First-principles data

Q: What does HSE06 give for NaGaSiO4 in I-4?
A: The density is 3.200 g/cm³, the mean distance to the nearest neighbour is 1.767 Å, the lattice constant a is 4.971 Å, the lattice constant c is 7.763 Å and the mean distance from the Si site to its 4 nearest neighbours is 1.630 Å.

Task: estimate the r2SCAN result for Ba3SrZn2S6 in Cm.
Answer: density 4.229 g/cm³, mean distance to the nearest neighbour 2.717 Å, lattice constant a 21.33 Å, lattice constant b 4.051 Å, lattice constant c 7.937 Å and β of the conventional cell 109.6 °